Computed values

crystal & case & method & remark & result \\
\hline
the reaction Ti(C6H6)* → Ti(cyclo[CCHCHCHCHCH])* + H* on Si/Ti-terminated C54-TiSi2(131) (axes a < b < c) & - & harmonic transition-state theory on optB88-vdW//rev-vdW-DF2 & the same calculation in rev-vdW-DF2 missed its lab check on barriers & log10 of the forward rate coefficient in s⁻¹ at 200 °C 3.5; log10 of the forward rate coefficient in s⁻¹ at 300 °C 5.1; log10 of the forward rate coefficient in s⁻¹ at 400 °C 6.3; log10 of the reverse rate constant in s⁻¹ at 300 °C, per site at unit coverages 8.3 \\
rearranged form of bare monoclinic HfO2(001), then modified (added HCl: 0.9 per nm²) & recoil ejection of HfCl from the surface, HfCl kicked as a unit along the outward surface normal, shared ligands included, bound by 5 Hf-O and 1 Cl-Hf bonds, Hf 1.97 Å below the topmost atom, 1.06 nm² supercell, T = 0 K & DFT (r2SCAN) & - & mean length of its Hf-O bonds to the surface before the kick 2.09 Å; bond length d_Cl–Hf to the substrate before the impulse 2.74 Å; intragroup Hf-Cl bond length before the kick 2.56 Å; sum of Bader charges over the group's atoms prior to recoil 1.86 e; pre-kick Bader charge of the kicked Hf 2.57 e; average QTAIM charge of the Hf atoms directly bonded to it before the impulse 2.61 e \\